[RPBE] O at the asymmetric 52.2° grain boundary (3 -4 0)/(2 -11 10) (Σ75) in fcc Ir, lowest arrangement found, 1.8 solute atoms per nm² (remark: not checked against measurements; the solute changed the boundary's structure): segregation energy from its most stable site in bulk Ir, mean per solute atom (negative if bound) = -1.98 eV